Simulation summary

Mn₂O₃ [Pbcn]
functional: hybrid DFT (HSE06)
calculated minimum vertical gap between the valence and conduction bands: 1.88 eV
measured: Mn2O3 (ζ, perovskite, P-1): band gap 0.45 eV (direct)

BiBa₃As [P2₁/c]
functional: hybrid DFT (HSE06)
calculated minimum vertical gap between the valence and conduction bands: 1.02 eV
calculated E_gap with SO coupling: 0.84 eV

MgLi₂O₂ [P4₂/nmc]
functional: hybrid DFT (HSE06)
calculated minimum vertical gap between the valence and conduction bands: 5.83 eV

SnHgAg₂Te₂S₂ [C2]
functional: hybrid DFT (HSE06)
calculated minimum vertical gap between the valence and conduction bands: 0.65 eV
calculated E_gap with SO coupling: 0.55 eV